DFT results

At the DFT (LDA) level, Ir5Re (space group Cmmm, orthorhombic) (biaxially strained by +3% in the (001) plane) shows a computed band gap of 0.00 eV.
At the SCAN+rVV10 level, OVZr3 (space group Pm-3m, cubic) shows a computed band gap of 0.00 eV.
At the revM06 level, γ-InSe (space group R3m) (at 2 GPa) shows a computed band gap of 2.52 eV. When InSe (γ, R3m) at ambient pressure is measured, the band gap is 1.25 eV (single crystal, 298 K, PL peak energy, exfoliated multilayer flake about 20 nm thick, photoluminescence).
According to hybrid DFT (HSE06), InO8Rh3Sr2 (space group R3m, rhombohedral) has a computed band gap of 3.03 eV.
At the hybrid DFT (HSE06) level, Cu2Sc3Zn3 (space group P-62m, hexagonal) shows a computed band gap of 0.00 eV.
According to hybrid DFT (HSE06), O7Sc2Ti2 (space group C2/m, monoclinic) has a computed band gap of 5.43 eV.
At the HISS level, Pt2Se4Te2Zr (space group P3m1, trigonal) shows a computed band gap of 0.00 eV.
According to optB86b-vdW, GeRu2SiY (space group I4mm, tetragonal) has a computed band gap of 0.00 eV.
At the hybrid DFT (HSE06) level, Cd3Hg2S4Te (space group Imm2, orthorhombic) (biaxially strained by -1.5% in the (100) plane) shows a computed band gap of 0.79 eV.
At the HISS level, Sn3TeSe8 (space group R-3m) (+0.75% shear strain between [11-20] and [0001]) shows a computed band gap of 0.38 eV.
According to AM05, CuRhTi (space group C2/c, monoclinic) has a computed band gap of 0.00 eV.
At the HSE12 level, GePdSiZr (space group Pmn21, orthorhombic) shows a computed band gap of 0.00 eV.